Computed values

When CdZnIn4Sn2As8 (P-42m) is calculated with HSE06+D3, the volume is 27 Å³/atom.

When CsRbCdSnTe4 (1 1 0) (No. 112) is calculated with r²SCAN+rVV10, the ionization potential is 3.4 eV.